[DFT-LDA] w-GaN:Sc with Sc at 41.7% of cation sites, (0001) film at +2% biaxial strain, one quasi-random Ga28Sc20N48 cell (remark: the same calculation in r2SCAN+rVV10 missed its lab check): ε∞ (E ⊥ c) = 6.37, ε∞ (E ∥ c) = 6.62
[LAK ΔSCF on r2SCAN geometries] amorphous InGaZnO4, Zn atom (neighbours O at 1.91, 1.94 and 1.98 Å; H at 1.71 Å; nearest metal Zn at 2.87 Å; 1.71 Å from the defect) at interstitial H (charge -1; as H on metal; nearest metals Zn at 1.7 Å, In at 1.9 Å, Zn at 2.7 Å, In at 2.9 Å and Ga at 3.3 Å) (remark: not checked against measurements; a learned potential made the glass; usually not the lowest form at this charge; includes a lasting rearrangement of the glass; without the cell's charged background, about 0.2 eV higher per unit of positive charge): ΔBE(Zn 2p) relative to the Zn mean in the defect-free film = 0.14 eV
[RPBE//rev-vdW-DF2] SiF3 adsorbed on Ni/Si-terminated NiSi(010) (axes b < a < c) (remark: the same calculation in rev-vdW-DF2 missed its lab check): formation energy relative to HF(g), SiH4(g) and H2(g) = -3.70 eV
[r2SCAN+rVV10] hydroxylated m-HfO2(-111) surface (OH coverage: 2.3 nm⁻² terminal, 2.3 nm⁻² bridging), band of the rock of CH3 bonded to Si (mixed with the antisymmetric Si-C stretch of CH3 bonded to Si; the 3rd highest in wavenumber of 3 such; 3 modes per cell) at the reacting site after the step O-H* + SiMe3Cl → O-SiMe3* + HCl, 1.3 nm² cell (remark: such values missed their lab check in r2SCAN+rVV10; the product may have lower forms): harmonic vibrational frequency (intensity-weighted average) = 679 1/cm, vibrational wavenumber in the harmonic approximation with hydrogen exchanged for deuterium = 542 1/cm